DFT results

Q: What does GGA-PBEsol give for La2YMn4Sn4 (Immm) (at 2 GPa) (remark: not the ground state)?
A: The electronic DOS in a window of about ±0.4 eV centered on the Fermi energy is 1.012 states/eV per atom, the spin polarization near the Fermi level is -34.37 % and the maximum local spin moment is 3.133 Bohr magnetons.

Task: estimate the r²SCAN result for Mg3Pb3Cu4In4 (Cm) (Cm ordering, 38% unlike pairs).
Answer: electronic DOS in a window of about ±0.4 eV centered on the Fermi energy 0.329 states/eV per atom

Q: What does LDA give for ordered Hf0.8Zr0.2Se1.6Te0.4 (P3m1)?
A: The electronic DOS in a window of about ±0.4 eV centered on the Fermi energy is 0.215 states/eV per atom.

Q: What does HSE give for Sc2Pt9Ga (P4/mmm)?
A: The electronic DOS in a window of about ±0.4 eV centered on the Fermi energy is 0.499 states/eV per atom, the modulus of rigidity (Hill average) is 87.35 GPa, the isotropic Young's modulus in the Voigt–Reuss–Hill (VRH) scheme is 232.2 GPa, the C11 is 314.8 GPa, the C12 is 181.0 GPa and the C13 is 182.8 GPa.